{"formula": "intermetallic NiCuSn", "sg": "I4/mmm", "xc": "DFT-LDA", "lowest optical-branch frequency at the BZ center (negative for an imaginary mode) [cm-1]": 100.8}
{"formula": "Ta2WGe2Si4", "sg": "C222", "xc": "r2SCAN+SOC", "remark": "doubtful: it includes the strain energy of another functional's geometry", "formation energy per atom [eV atom⁻¹]": -0.24}